DFT results

vdW-DF2 predicts that fluorine adatom on a clean ruthenium (101̄0) surface (surface concentration 1.09E14 cm-2) has a shortest bond from adsorbate F to surface Ru of 2.18 Å.